compound	symmetry	case	theory	remark	result
gas-phase dissociative electron attachment e⁻ + ZnCl2(PMe3) → ZnCl(PMe3) + Cl⁻	-	-	PBE0-D3(BJ)//ωB97X-D3(BJ)	not checked against measurements	0 K thermochemical limit for the reaction 1.11 eV
gaseous BBr3(PMe3)⁺	-	doublet, cation of: tribromo(trimethylphosphine)boron	ωB97X-D3(BJ)	-	Hirshfeld charge of the boron atom -0.02 e; minimum Hirshfeld charge on a single Br atom -0.01 e; most positive stockholder (Hirshfeld) charge of any Br atom 0.18 e; Hirshfeld charge on the trimethylphosphine ligand 0.68 e; Hirshfeld spin population on the B atom 0.02; min. Hirshfeld spin on one Br atom 0.00
transition state for diffusion of N into the Si-terminated tetragonal MoSi2(112) surface	-	the most weakly bound atom of an adsorbed layer of 4.8 N atoms/nm² (4 per cell), with the others left on the surface, between its most stable site up to 2.15 Å deep and that 2.15 to 4.3 Å deep	rev-vdW-DF2	-	N height above the topmost atoms of the clean surface -2.89 Å; d_min(N–Si) 1.80 Å; d_min(N–Mo) 2.00 Å; r(N···N) to the closest other N in the layer 4.30 Å; net charge on nitrogen (Bader partitioning) -2.05 e
clean NiAl(110) surface	-	surface Al atom (bonded to 6 Ni and 2 Al, and to 2 F of the adsorbate; 0.5 Å above the adsorbate-free surface's top heavy atom) beside reacted WF6 (split into F5W (on Al and Ni) and F (on Al)), adsorbed at an areal density of 1.08/nm²	RPBE ΔSCF on r2SCAN+rVV10 geometries	its lab check passed, but had no case like this; its calibration, in a metal, may not carry over; other products may be lower	Fermi-referenced Al 2p3/2 XPS binding energy calibrated to a single measured peak 73.66 eV
monoclinic hafnia	P2_1/c	cobalt at an interstitial site (Co_i), charge +2, spin 1/2, about Ci symmetry, nucleus: Hf with 7 O at 2.05 to 2.23 Å and 1 Co at 2.53 Å, 2.53 Å from the atom with the most spin, mean of 2 alike	r2SCAN on HSE06 geometries	hardly checked against measurements for such a metal; the isotropic part lacks core polarization	¹⁷⁷Hf isotropic hyperfine parameter a_iso -0.21 MHz; dipolar ¹⁷⁷Hf hyperfine coupling constant T (A∥ = a_iso + 2T) 0.29 MHz
Hf0.25Zr0.75O2, tetragonal, S.G. P42/nmc, 3.12% of cation sites occupied by Ce	-	stress-free, Zr24Hf7CeO64 SQS supercell, one configuration	r2SCAN+rVV10	-	average QTAIM atomic charge of Ce 2.42 e; average QTAIM atomic charge of Zr 2.70 e; average QTAIM atomic charge of Hf 2.74 e; average QTAIM atomic charge of O -1.35 e
ScGe2	Cmcm	(011) top surface, current along [100], single crystal with fully diffuse surfaces	r2SCAN + a Boltzmann size-effect model	not checked against measurements; its bulk resistivity comes from a calculation that missed its lab check	295 K resistivity of a square nanowire, 5 nm × 5 nm cross-section 48.9 μΩ cm; 295 K resistivity of a square nanowire, 10 nm × 10 nm cross-section 33.6 μΩ cm; 295 K resistivity of a square nanowire, 20 nm × 20 nm cross-section 26.0 μΩ cm
lone O adatom on free-standing phosphorene-like (puckered) monolayer SnSe	-	-	r2SCAN+rVV10+SOC	the same atoms are lower as another defect; one charge is never the lowest in HSE06 (negative U); an unsure charge correction; such values missed their lab check	(-1/-2) level relative to the valence band maximum 0.53 eV; (-1/-2) level's depth below the conduction band minimum 0.77 eV; vacuum-aligned ε(-1/-2) -4.11 eV
wurtzite gallium(III) nitride	P6_3mc	gallium-site lithium (Li_Ga), charge +1, spin 3/2, about Cs symmetry, nucleus: Ga with 4 N at 1.92 to 1.96 Å, 3.84 Å from the atom with the most spin, mean of 3 alike	PBEsol on HSE06 geometries	a lower, rearranged state exists; the ground state is unsure; the isotropic part lacks core polarization	isotropic hyperfine parameter a(⁶⁹Ga) -14.2 MHz; ⁶⁹Ga anisotropic hyperfine parameter b (A∥ = a + 2b) 0.81 MHz
gas-phase dissociation V(OMe)⁻ → V⁻ + OCH3	-	-	ωB97M-V//ωB97X-D3(BJ)	not checked against measurements	E_diss at 0 K 4.00 eV
two-atom system of uncharged N and Cd in free space	-	most stable electronic state found within the spin-unrestricted approach	scalar-relativistic r2SCAN	-	net number of unpaired spins at a separation of 0.45 Å 1; net number of unpaired spins at a separation of 0.5 Å 1; net number of unpaired spins at a separation of 0.6 Å 1; net number of unpaired spins at a separation of 0.7 Å 1; net number of unpaired spins at a separation of 0.8 Å 1; net number of unpaired spins at a separation of 0.9 Å 1
yttrium in place of an tantalum atom in amorphous TaN	-	arithmetic mean over sites	PBEsol on r2SCAN geometries	not checked against measurements; a learned potential made the glass; other atoms move most in some hops; some hops don't start from their lowest state; sites were chosen for an easy hop of the host's atom	energy barrier for hopping into an adjacent Ta vacancy 0.26 eV; Q − Q_self for the vacancy hop, with Ta as the self-diffusing atom (barrier difference less binding) -2.29 eV